Simulation summary

[optB88-vdW on rev-vdW-DF2 geometries] adsorbate-free NiAl(110), ordered monolayer of the phosphonic acid C8H19O3P (R-PO(OH)2 → RPO3* + H2, R = octyl), packing density 3.46 molecules/nm², 2 per supercell (remark: this kind of calculation missed its lab check; such changes were mostly too negative; noisy by about 0.05 eV; the molecules pull a cation off the surface, and may etch it): change in work function on coating = -1.72 eV
[optB88-vdW on rev-vdW-DF2 geometries] bare Au(111) substrate, ordered monolayer of the sulfonic acid C4H10O3S (R-SO3H → RSO3* + ½ H2, R = butyl), packing density 4.58 molecules/nm², 1 per supercell (remark: this kind of calculation missed its lab check; such changes were mostly too negative; noisy by about 0.05 eV; without the herringbone reconstruction): change in work function on coating = -1.59 eV
[rev-vdW-DF2] adsorbate-free TiC(100), ordered monolayer of the phosphonic acid C12H27O3P (R-PO(OH)2 → RPO3H* + ½ H2, R = dodecyl), packing density 4.29 molecules/nm², 2 per supercell (remark: this kind of calculation missed its lab check; such changes were mostly too negative): change in work function on coating = -0.28 eV
[r2SCAN+rVV10 on rev-vdW-DF2 geometries] bare Cu(110) substrate, ordered monolayer of the amine C18H39N (R-NH2 → RNH2*, R = octadecyl), packing density 3.72 molecules/nm², 1 per supercell (remark: this kind of calculation missed its lab check; such changes were mostly too negative; a thicker slab binds a little more weakly): change in work function on coating = -2.27 eV
[r2SCAN+rVV10 on rev-vdW-DF2 geometries] clean rutile SnO₂(110), ordered monolayer of the carboxylic acid C3H6O2 (R-COOH → RCOO* + H*, R = ethyl, H* on a surface anion), packing density 3.11 molecules/nm², 2 per supercell (remark: this kind of calculation missed its lab check; sensitive to the slab's thickness; such changes were mostly too negative): change in work function on coating (the step in the vacuum level, with no band bending) = -2.01 eV
[rev-vdW-DF2] bare Ru(0001) substrate, ordered monolayer of the sulfonic acid C10H5F17O3S (R-SO3H → RSO3* + ½ H2, R = 1H,1H,2H,2H-perfluorodecyl), packing density 2.27 molecules/nm², 1 per supercell (remark: this kind of calculation missed its lab check; such changes were mostly too negative): change in work function on coating = -0.82 eV
[rev-vdW-DF2] bare Ni(111), ordered monolayer of the alkyne C14H26 (R-C≡CH → RCC* + ½ H2, R = dodecyl), 3.85 molecules per nm², 1 per cell (remark: this kind of calculation missed its lab check; such changes were mostly too negative): change in work function on coating = -1.41 eV
[r2SCAN+rVV10 on rev-vdW-DF2 geometries] bare Ir(111), ordered monolayer of the amine C12H27N (R-NH2 → RNH2*, R = dodecyl), 5.24 molecules per nm², 1 per cell (remark: this kind of calculation missed its lab check; such changes were mostly too negative): change in work function on coating = -3.76 eV
[rev-vdW-DF2] bare α-Al2O3(1-102), ordered monolayer of the thiol C10H5F17S (R-SH → RS* + H*, R = 1H,1H,2H,2H-perfluorodecyl, H* on a surface anion), 2.74 molecules per nm², 2 per cell (remark: this kind of calculation missed its lab check; such changes were mostly too negative): change in work function on coating (the step in the vacuum level, with no band bending) = 0.53 eV
[optB88-vdW on rev-vdW-DF2 geometries] bare Pd(111) substrate, ordered monolayer of the thiol C10H5F17S (R-SH → RS* + ½ H2, R = 1H,1H,2H,2H-perfluorodecyl), packing density 3.81 molecules/nm², 1 per supercell (remark: this kind of calculation missed its lab check; r2SCAN+rVV10's magnetism here may be an artefact; such changes were mostly too negative; noisy by about 0.05 eV): change in work function on coating = 0.15 eV
[BEEF-vdW on rev-vdW-DF2 geometries] bare Rh(111) substrate, ordered monolayer of the phosphonic acid C4H11O3P (R-PO(OH)2 → RPO3H* + ½ H2, R = butyl), packing density 4.02 molecules/nm², 1 per supercell (remark: this kind of calculation missed its lab check; such changes were mostly too negative): change in work function on coating = -1.47 eV
[optB88-vdW on rev-vdW-DF2 geometries] bare Mo(110) substrate, ordered monolayer of the thiol C7H8S (R-SH → RS* + ½ H2, R = benzyl), packing density 4.09 molecules/nm², 2 per supercell (remark: this kind of calculation missed its lab check; such changes were mostly too negative; noisy by about 0.05 eV): change in work function on coating = -1.43 eV
[optB88-vdW on rev-vdW-DF2 geometries] clean rutile TiO₂(110), ordered monolayer of the alcohol C8H18O (R-OH → RO* + H*, R = octyl, H* on a surface anion), packing density 3.49 molecules/nm², 2 per supercell (remark: this kind of calculation missed its lab check; sensitive to the slab's thickness; such changes were mostly too negative; protons moved, so the layer isn't quite the equation's product): change in work function on coating (the step in the vacuum level, with no band bending) = -1.65 eV
[rev-vdW-DF2] bare tetragonal SrTiO3(001), TiO2-ended, ordered monolayer of the amine C6H7N (R-NH2 → RNH2*, R = phenyl), packing density 3.3 molecules/nm², 1 per supercell (remark: this kind of calculation missed its lab check; such changes were mostly too negative): change in work function on coating (the step in the vacuum level, with no band bending) = -1.47 eV
[optB88-vdW on rev-vdW-DF2 geometries] bare Ag(111) substrate, ordered monolayer of the carboxylic acid C12H25NO2 (R-COOH → RCOO* + ½ H2, R = 11-aminoundecyl), packing density 5.56 molecules/nm², 2 per supercell (remark: this kind of calculation missed its lab check; such changes were mostly too negative; noisy by about 0.05 eV): change in work function on coating = -0.68 eV
[BEEF-vdW on rev-vdW-DF2 geometries] bare Re(0001) substrate, ordered monolayer of the thiol C12H26S (R-SH → RS* + ½ H2, R = dodecyl), packing density 4.36 molecules/nm², 2 per supercell (remark: this kind of calculation missed its lab check; such changes were mostly too negative): change in work function on coating = -1.52 eV
[optB88-vdW on rev-vdW-DF2 geometries] bare monoclinic ZrO2(-111), ordered monolayer of the amine C10H6F17N (R-NH2 → RNH2*, R = 1H,1H,2H,2H-perfluorodecyl), 3.38 molecules per nm², 3 per cell (remark: this kind of calculation missed its lab check; such changes were mostly too negative): change in work function on coating (the step in the vacuum level, with no band bending) = -1.05 eV
[rev-vdW-DF2] adsorbate-free AlN(101̄0), ordered monolayer of the sulfonic acid C18H38O3S (R-SO3H → RSO3* + H*, R = octadecyl, H* on a surface anion), packing density 4.32 molecules/nm², 2 per supercell (remark: this kind of calculation missed its lab check; such changes were mostly too negative): change in work function on coating (the step in the vacuum level, with no band bending) = -0.74 eV
[rev-vdW-DF2] bare hexagonal La₂O₃(0001), ordered monolayer of the thiol C18H38S (R-SH → RS* + H*, R = octadecyl, H* on a surface anion), packing density 4.99 molecules/nm², 2 per supercell (remark: this kind of calculation missed its lab check; such changes were mostly too negative; includes a rearrangement of the surface): change in work function on coating (the step in the vacuum level, with no band bending) = -0.06 eV
[r2SCAN+rVV10 on rev-vdW-DF2 geometries] clean rutile GeO₂(110), ordered monolayer of the thiol C8H18S (R-SH → RS* + H*, R = octyl, H* on a surface anion), packing density 2.8 molecules/nm², 1 per supercell (remark: this kind of calculation missed its lab check; sensitive to the slab's thickness; such changes were mostly too negative): change in work function on coating (the step in the vacuum level, with no band bending) = -1.80 eV
[r2SCAN+rVV10 on rev-vdW-DF2 geometries] bare β-Ga₂O₃(010), ordered monolayer of the thiol C4H10S (R-SH → RS* + H*, R = butyl, H* on a surface anion), packing density 2.91 molecules/nm², 2 per supercell (remark: this kind of calculation missed its lab check; such changes were mostly too negative): change in work function on coating (the step in the vacuum level, with no band bending) = -1.10 eV
[rev-vdW-DF2] bare Pt(111), ordered monolayer of the sulfonic acid C4H10O3S (R-SO3H → RSO3* + ½ H2, R = butyl), 4.28 molecules per nm², 2 per cell (remark: this kind of calculation missed its lab check; such changes were mostly too negative; includes a rearrangement of the surface): change in work function on coating = -1.38 eV
[r2SCAN+rVV10 on rev-vdW-DF2 geometries] bare Al(111), ordered monolayer of the alkyne C6H10 (R-C≡CH → RCC* + ½ H2, R = butyl), 4.84 molecules per nm², 1 per cell (remark: this kind of calculation missed its lab check; such changes were mostly too negative; a thicker slab binds a little more weakly): change in work function on coating = -1.52 eV
[optB88-vdW on rev-vdW-DF2 geometries] bare WC(0001), ending in W, ordered monolayer of the carboxylic acid C19H38O2 (R-COOH → RCOO* + ½ H2, R = octadecyl), 3.9 molecules per nm², 2 per cell (remark: this kind of calculation missed its lab check; such changes were mostly too negative; noisy by about 0.05 eV; a carboxylate has bent over, and binds through its carbon too): change in work function on coating = -1.31 eV